Calculated properties

According to HSE06+BSE, LiF (+1.6% (110) biaxial strain, out-of-plane dimension fixed) has a binding energy of the lowest Q = 0 exciton of 2.113 eV, an EX (lowest bright state) of 9.027 eV and a BSE refractive index at 589 nm of 1.478. When unstrained LiF (Fm-3m) is measured, the exciton binding energy is 1.8 eV and the refractive index is 1.392 (single crystal, visible).